linear response in r2SCAN predicts that Hf5TaC6 (C2/m) has a total EPC strength of 0.31. DFT (r2SCAN) gives Bi3SnO7 (C222_1) a crystallographic density Dx of 8.85 g/cm³, a ΔE vs. competing phases of 67 meV/atom and a cohesive energy of the solid of 4.07 eV per atom. r2SCAN+rVV10 gives Y5Bi4Te5 (I4/mmm) a formation energy per atom of -1.27 eV per atom. DFT (r2SCAN) gives YSiI (P-3m1) an energy width of the hyperbolic regime of 1.62 eV, a chroma √(a*² + b*²) of 16, a CIE 1976 lightness (L*) of 66, a CIELAB a* of 10, a b* value of 13 and a plasma energy (minimum over polarisation directions) of 0.41 eV.